With r²SCAN+rVV10 shifted to the HSE06 gap, we obtain for La2YAuTe5 [Cmc21] a refractive index at long wavelengths of 3.55, an electronic permittivity of 12.6, a refractive index at 589 nm of 3.98, a birefringence at long wavelengths of 0.184, a birefringence at 589 nm of 0.157 and an onset of direct absorption at 1 per μm of 0.89 eV.